LDA predicts that L10 NiPt in P4/mmm has a magnetic moment of 0.00 μB/atom. In experiments on NiPt (disordered, Fm-3m), the saturation moment per atom is 0.25 μB (disordered, vibrating sample magnetometer).